DFT results

With r2SCAN with spin–orbit coupling, we obtain for Ni3Pt7Cu2 [Fmmm, #69] a Cu orbital magnetic moment (spin quantization axis along c) of -0.005 Bohr magnetons and a copper orbital moment m_orb for S ∥ a of -0.007 Bohr magnetons. Calculations on MoCr2Pd9 [P4/mmm, #123] with r2SCAN with spin–orbit coupling yield a Mo orbital magnetic moment (spin quantization axis along c) of -0.017 Bohr magnetons, a Cr orbital magnetic moment (spin quantization axis along c) of 0.014 Bohr magnetons, a molybdenum orbital moment m_orb for S ∥ a of -0.008 Bohr magnetons and a chromium orbital moment m_orb for S ∥ a of 0.013 Bohr magnetons. Calculations on Fe2ZnAl [Cmmm] with r2SCAN with spin–orbit coupling yield an iron orbital moment m_orb for S ∥ a of 0.063 Bohr magnetons, a zinc orbital moment m_orb for S ∥ a of -0.003 Bohr magnetons, an orbital magnetic moment of iron with spins along the b axis of 0.060 Bohr magnetons and an orbital magnetic moment of zinc with spins along the b axis of -0.003 Bohr magnetons. With r2SCAN with spin–orbit coupling, we obtain for CrNiIr6 [P4/mmm] a Ni orbital magnetic moment (spin quantization axis along c) of 0.016 Bohr magnetons and a nickel orbital moment m_orb for S ∥ a of 0.018 Bohr magnetons. Calculations on CrAg8 [I4/mmm, #139] with r2SCAN with spin–orbit coupling yield a Cr orbital magnetic moment (spin quantization axis along c) of -0.017 Bohr magnetons and a chromium orbital moment m_orb for S ∥ a of -0.018 Bohr magnetons. Calculations on MnIrZn2 [Fm-3m, #225] with r2SCAN with spin–orbit coupling yield a Mn orbital magnetic moment (spin quantization axis along [1 1 −1]) of 0.036 Bohr magnetons and a Mn orbital magnetic moment (spin quantization axis along [1 −1 0]) of 0.040 Bohr magnetons. Calculations on Cr2Mn3Ga [P4/mmm, #123] with r2SCAN with spin–orbit coupling yield a Cr orbital magnetic moment (spin quantization axis along c) of -0.017 Bohr magnetons, a Ga orbital magnetic moment (spin quantization axis along c) of -0.004 Bohr magnetons, a chromium orbital moment m_orb for S ∥ a of -0.016 Bohr magnetons and a gallium orbital moment m_orb for S ∥ a of -0.001 Bohr magnetons. Calculations on ZnMnTeO6 [P-31c, #163] with r2SCAN with spin–orbit coupling yield an orbital magnetic moment of manganese with spins along [−0.04 0 1] of -0.014 Bohr magnetons and an orbital magnetic moment of manganese with spins along [1 0 0.01] of -0.013 Bohr magnetons. With r2SCAN with spin–orbit coupling, we obtain for FeNi4Rh4 [I4/mmm] a Fe orbital magnetic moment (spin quantization axis along c) of 0.054 Bohr magnetons, a Rh orbital magnetic moment (spin quantization axis along c) of 0.048 Bohr magnetons, an iron orbital moment m_orb for S ∥ a of 0.066 Bohr magnetons and a rhodium orbital moment m_orb for S ∥ a of 0.048 Bohr magnetons. Calculations on Cs3Mo2Br9 [P63/mmc, #194] with r2SCAN with spin–orbit coupling yield a Mo orbital magnetic moment (spin quantization axis along c) of -0.011 Bohr magnetons and a molybdenum orbital moment m_orb for S ∥ a of -0.012 Bohr magnetons. With r2SCAN with spin–orbit coupling, we obtain for SrLaY2Fe [P4/mmm, #123] an Y orbital magnetic moment (spin quantization axis along c) of -0.012 Bohr magnetons, a Fe orbital magnetic moment (spin quantization axis along c) of 0.043 Bohr magnetons, an yttrium orbital moment m_orb for S ∥ a of -0.009 Bohr magnetons and an iron orbital moment m_orb for S ∥ a of 0.040 Bohr magnetons. With r2SCAN with spin–orbit coupling, we obtain for MnNiP [Pnma] an orbital magnetic moment of manganese with spins along the b axis of 0.004 Bohr magnetons and a Mn orbital magnetic moment (spin quantization axis along c) of 0.004 Bohr magnetons. Calculations on MnFe3B4 [Pmm2] with r2SCAN with spin–orbit coupling yield a manganese orbital moment m_orb for S ∥ a of 0.014 Bohr magnetons and a Mn orbital magnetic moment (spin quantization axis along c) of 0.015 Bohr magnetons. Calculations on cadmium ferrite (CdFe2O4) with r2SCAN with spin–orbit coupling yield an iron orbital moment m_orb for S ∥ a of 0.016 Bohr magnetons and an orbital magnetic moment of iron with spins along the b axis of 0.016 Bohr magnetons. With r2SCAN with spin–orbit coupling, we obtain for TiVCrFe [P4mm, #99] a Ti orbital magnetic moment (spin quantization axis along c) of -0.011 Bohr magnetons, a Cr orbital magnetic moment (spin quantization axis along c) of -0.007 Bohr magnetons, a Fe orbital magnetic moment (spin quantization axis along c) of 0.041 Bohr magnetons and a titanium orbital moment m_orb for S ∥ a of -0.012 Bohr magnetons. Calculations on D019 TiCo3 with r2SCAN with spin–orbit coupling yield a Ti orbital magnetic moment (spin quantization axis along c) of -0.016 Bohr magnetons and a titanium orbital moment m_orb for S ∥ a of -0.019 Bohr magnetons.